r2SCAN shifted to the HSE06 gap run on orthorhombic KO13Ta5 (#57) finished: refractive index along the a axis at 589 nm = 2.10, refractive index along the b axis at 589 nm = 2.12, n (E ∥ c, λ = 589 nm) = 2.08
r2SCAN+rVV10 shifted to the HSE06 gap run on tetragonal C9H20Br4ClN (#82) finished: ordinary-ray index of refraction at a wavelength of 589 nm = 1.79, n (E ∥ c, λ = 589 nm) = 1.82
r2SCAN+rVV10 shifted to the HSE06 gap run on monoclinic Cl6Cu2HgRb2 (#12) finished: refractive index along the b axis at 589 nm = 2.26, index of refraction at 589 nm for light polarized 16° from the c-axis = 2.27, refractive index at 589 nm in a direction 14° from the a axis = 2.42
r2SCAN+U shifted to the HSE06 gap run on Sr3YFeO6 (R-3c) finished: ordinary-ray index of refraction at a wavelength of 589 nm = 1.97, n (E ∥ c, λ = 589 nm) = 2.06
r2SCAN shifted to the HSE06 gap run on orthorhombic AsAuF7 (#74) finished: refractive index along the a axis at 589 nm = 1.92, refractive index along the b axis at 589 nm = 1.50, n (E ∥ c, λ = 589 nm) = 1.52
r2SCAN shifted to the HSE06 gap run on triclinic F6NbZn (#2) finished: refractive index at 589 nm for light polarized at 36° to b = 1.57, index of refraction at 589 nm for light polarized 25° from the c-axis = 1.59, refractive index at 589 nm in a direction 21° from the a axis = 1.61
r2SCAN+U shifted to the HSE06 gap run on monoclinic Bi4Mn3O12Sc (#5) finished: refractive index along the b axis at 589 nm = 2.63, n(589 nm, E ⊥ ab) = 2.67, refractive index along the a axis at 589 nm = 2.77
r2SCAN shifted to the HSE06 gap run on trigonal F6LiNaSi (#149) finished: ordinary-ray index of refraction at a wavelength of 589 nm = 1.35, n (E ∥ c, λ = 589 nm) = 1.34
r2SCAN+rVV10 shifted to the HSE06 gap run on monoclinic C2H8INS (#14) finished: index of refraction at 589 nm for light polarized 16° from the c-axis = 1.77, refractive index at 589 nm in a direction 29° from the a axis = 1.84, refractive index along the b axis at 589 nm = 1.84
r2SCAN shifted to the HSE06 gap run on rhombohedral Cl6Li2NaTl (#146) finished: ordinary-ray index of refraction at a wavelength of 589 nm = 1.89, n (E ∥ c, λ = 589 nm) = 1.88
r2SCAN shifted to the HSE06 gap run on rhombohedral potassium tetracyanidocuprate(I) (#161) finished: ordinary-ray index of refraction at a wavelength of 589 nm = 1.66, n (E ∥ c, λ = 589 nm) = 1.64 [experimental value: refractive index 1.5215 (at 589 nm, in the basal plane), refractive index 1.519 (at 589 nm, along c)]
r2SCAN+rVV10 shifted to the HSE06 gap run on C4H4Cl6Ga2N2 (P21/c) finished: refractive index at 589 nm nearly parallel to a* = 1.67, index of refraction at 589 nm for light polarized 5° from the c-axis = 1.76, refractive index along the b axis at 589 nm = 1.77
r2SCAN shifted to the HSE06 gap run on monoclinic S6Sc3U (#11) finished: refractive index along the b axis at 589 nm = 2.78, n(589 nm) nearly ⊥ ab = 2.91, refractive index at 589 nm in a direction 4° from the a axis = 3.02
r2SCAN shifted to the HSE06 gap run on Na4Pu3MoN8 (Cm) finished: refractive index at 589 nm in a direction 46° from the a axis = 2.53, index of refraction at 589 nm for light polarized 12° from the c-axis = 2.70, refractive index along the b axis at 589 nm = 3.09
r2SCAN+U shifted to the HSE06 gap run on monoclinic CoNiO8P2 (#11) finished: index of refraction at 589 nm for light polarized 12° from the c-axis = 2.98, refractive index along the b axis at 589 nm = 1.48, refractive index at 589 nm in a direction 11° from the a axis = 2.31
r2SCAN+rVV10 shifted to the HSE06 gap run on trigonal Cl6NaPbTl (#163) finished: ordinary-ray index of refraction at a wavelength of 589 nm = 2.02, n (E ∥ c, λ = 589 nm) = 1.98
r2SCAN+rVV10 shifted to the HSE06 gap run on triclinic F8NaScSn2 (#2) finished: refractive index at 589 nm in a direction 27° from the a axis = 1.63, index of refraction at 589 nm for light polarized 40° from the c-axis = 1.68, index of refraction at 589 nm for light polarized 57° from the c-axis = 1.69
r2SCAN shifted to the HSE06 gap run on tetragonal F8Sr2Th (#139) finished: ordinary-ray index of refraction at a wavelength of 589 nm = 1.46, n (E ∥ c, λ = 589 nm) = 1.47
r2SCAN shifted to the HSE06 gap run on monoclinic AsCl2F6Rb3 (#12) finished: refractive index along the b axis at 589 nm = 1.44, refractive index along the a axis at 589 nm = 1.45, n (E ∥ c, λ = 589 nm) = 1.46
r2SCAN+rVV10 shifted to the HSE06 gap run on C11H14N4O5 (P-1) finished: index of refraction at 589 nm for light polarized 45° from the c-axis = 1.66, refractive index at 589 nm for light polarized at 48° to b = 1.75, refractive index at 589 nm for light polarized at 43° to b = 1.93
r2SCAN+rVV10 shifted to the HSE06 gap run on orthorhombic La2LiRbSe4 (#63) finished: refractive index along the a axis at 589 nm = 2.52, refractive index along the b axis at 589 nm = 2.45, n (E ∥ c, λ = 589 nm) = 2.49
r2SCAN+rVV10 shifted to the HSE06 gap run on Na2PbHfCl8 (P2/m) finished: refractive index at 589 nm in a direction 37° from the a axis = 1.80, index of refraction at 589 nm for light polarized 38° from the c-axis = 1.91, refractive index along the b axis at 589 nm = 1.92
r2SCAN+rVV10 shifted to the HSE06 gap run on monoclinic K2Nd2PaSe6 (#12) finished: n(589 nm, E ⊥ ab) = 2.17, refractive index along the b axis at 589 nm = 2.59, refractive index along the a axis at 589 nm = 2.59
r2SCAN shifted to the HSE06 gap run on Ba2PuO3N (Immm) finished: refractive index along the a axis at 589 nm = 2.61, refractive index along the b axis at 589 nm = 2.10, n (E ∥ c, λ = 589 nm) = 2.15
r2SCAN shifted to the HSE06 gap run on trigonal CdO6SbTa (#163) finished: ordinary-ray index of refraction at a wavelength of 589 nm = 2.09, n (E ∥ c, λ = 589 nm) = 1.95
r2SCAN+U shifted to the HSE06 gap run on triclinic CrO12Ti6 (#2) finished: n(589 nm) nearly ⊥ ab = 2.12, refractive index at 589 nm for light polarized at 36° to b = 2.33, refractive index at 589 nm in a direction 45° from the a axis = 2.35
r2SCAN shifted to the HSE06 gap run on monoclinic lutetium molybdate (#15) finished: refractive index along the b axis at 589 nm = 2.16, index of refraction at 589 nm for light polarized 28° from the c-axis = 2.24, refractive index at 589 nm in a direction 47° from the a axis = 2.27
r2SCAN+rVV10 shifted to the HSE06 gap run on monoclinic Br4F2In2U (#12) finished: index of refraction at 589 nm for light polarized 40° from the c-axis = 1.94, refractive index along the b axis at 589 nm = 2.07, refractive index at 589 nm in a direction 33° from the a axis = 2.09
r2SCAN+rVV10 shifted to the HSE06 gap run on monoclinic Mg2Na3Te6U (#12) finished: index of refraction at 589 nm for light polarized 29° from the c-axis = 2.72, refractive index at 589 nm in a direction 24° from the a axis = 3.05, refractive index at 589 nm for light polarized at 22° to b = 3.30
r2SCAN+U shifted to the HSE06 gap run on rhombohedral FeLa2O6Sn (#148) finished: ordinary-ray index of refraction at a wavelength of 589 nm = 2.18, n (E ∥ c, λ = 589 nm) = 2.13
r2SCAN shifted to the HSE06 gap with spin–orbit coupling run on trigonal strontium astatide (#164) finished: ordinary-ray index of refraction at a wavelength of 589 nm = 2.18, n (E ∥ c, λ = 589 nm) = 2.16
r2SCAN shifted to the HSE06 gap run on tetragonal ClNa3O4W (#129) finished: ordinary-ray index of refraction at a wavelength of 589 nm = 1.70, n (E ∥ c, λ = 589 nm) = 1.73